Simulation summary

AlAsGa₂N₂ (P3m1, trigonal) by PBEsol → DOS near EF (about ±0.4 eV) 0.150 states/eV per atom
Ge₂PtSe₂Te₂ (C2/m, monoclinic), 2D sheet, 2 layers by TASK → electron affinity χ 4.47 eV
ZrPtSi₂ (zirconium platinum silicide) (Cmcm, orthorhombic), (0 0 1) face, 7.8 Å film by HSE06 (remark: doubtful: it includes the strain energy of another functional's geometry) → γ_surf 1.68 J m⁻²
intermetallic Pt₅Ag₆, (100)-oriented film, about 9 Å thick ({211} on the underlying cubic axes) by PBEsol → unit-cell parameter a 2.781 Å, lattice parameter b 6.875 Å, average nearest-neighbor distance 2.728 Å, separation of the outermost nuclei along the surface normal 8.017 Å
HfNi₂Si₂ (hafnium nickel silicide) (I4/mmm, tetragonal), substitutional Sn impurity at the Si site (SnSi), 1 in 10 by r2SCAN → DOS near EF (about ±0.4 eV) 0.524 states/eV per atom
Zr₂Ti₂N₃ (zirconium titanium nitride) (C2/m, monoclinic), (0 0 1) face, 5.1 Å film by PBEsol → vacuum work function 3.74 eV
AsBiLa₄SbTe (P1̄, triclinic) by PET-OMat-S (machine-learned potential) → bulk elastic modulus 54 GPa
(0 0 1) foordite Nb₂O₆Sn surface, 11.1 Å film by HSE03 → electron affinity χ 4.09 eV
LaAg2Al2 (I4/mmm), (100) surface, 9.0 Å film by HSE12s → calculated band gap 0.00 eV
HfTi2SnS8 (P2/m), neutral S vacancy (next to 2 Sn and 1 Ti), 24-atom cell, from the pure elements by HSE06+D3(BJ) (remark: doubtful: it includes the strain energy of another functional's geometry) → defect formation energy 2.11 eV
Nb₄InGaC₂ (niobium indium gallium carbide) (P6̄m2, hexagonal), neutral In vacancy defect (VIn), 32-atom cell, from the pure elements by r2SCAN → defect formation energy 2.27 eV
Mo2C (P-31m), Nb substituting for Mo, 1 in 18 by PBEsol → unit-cell parameter a 5.192 Å, cell parameter along the c axis 4.742 Å, average of the 3 shortest interatomic distances from the doping site 2.138 Å, relative change in mean atomic volume 0.602 %
Sr₄TaTi₃O₁₂ (strontium tantalum titanium oxide) (Im3̄m, cubic), neutral O vacancy defect (VO) (next to 1 Ta and 1 Ti), 40-atom cell by BEEF-vdW → DOS near EF (about ±0.4 eV) 0.235 states/eV per atom
Na₂CrF₄ (sodium chromium fluoride) (P2₁/c, monoclinic), (0 1 0) face, 9.4 Å film by SCAN+rVV10 → electron affinity χ 1.27 eV
kusachiite (Bi₂CuO₄), substitutional Ni impurity at the Bi site (NiBi), 1 in 8 by r2SCAN (remark: not the ground state) → DOS near EF (about ±0.4 eV) 0.137 states/eV per atom, spin polarisation in the vicinity of the Fermi level 88.20 %, net spin magnetic moment per cell 5 Bohr magnetons, highest spin magnetic moment among all atomic sites 1.606 Bohr magnetons
Hf₃Se₂Te₄ (P3m1, trigonal) by r2SCAN+D3(BJ) → unit-cell parameter a 3.892 Å, cell parameter along the c axis 19.77 Å
Bi₂Ga₂HfPt₄Zr₃ (C2, monoclinic) by PET-OMAD-S (machine-learned potential) → bulk elastic modulus 136 GPa
intermetallic Fe₇Co (P4/mmm, tetragonal) by r2SCAN → DOS near EF (about ±0.4 eV) 0.626 states/eV per atom, spin polarisation in the vicinity of the Fermi level -39.08 %, highest spin magnetic moment among all atomic sites 2.652 Bohr magnetons
InAl2BAs4 (R3m), (11-20) surface, 9.8 Å film by r2SCAN → average nearest-neighbor distance 2.312 Å, extent of the slab's atomic coordinates along the surface normal 8.807 Å, minimum interatomic distance 2.033 Å
SnTe₅ (tin telluride) (P2/m, monoclinic), (1 0 0) face, 11.0 Å film by HSE06 → vacuum work function 5.39 eV
Ga5Al3As7Sb (Pm), neutral As vacancy (site 2 of 7), 32-atom cell by LDA → calculated energy gap between occupied and unoccupied states 0.000 eV
Sr2CuO2Cl (R-3m), S substituting for Cl, 1 in 4 by DD-r2SCANH → net spin magnetic moment per cell 1 Bohr magnetons
Ti3Nb2Ru5 (P4/mmm), (110) surface, 4.3 Å film by HSE06 → vacuum work function 4.36 eV
CsNaCd₂Sb₂ (cesium sodium cadmium antimonide) (P3̄m1, trigonal), substitutional As impurity at the Sb site (AsSb), 1 in 8 by r2SCAN (remark: doubtful) → cell parameter along the c axis 9.604 Å